Calculated properties

compound & symmetry & theory & calculated band gap [eV] \\
\hline
PdCuSn2 & Pmma & DFT-PBEsol & 0.00 \\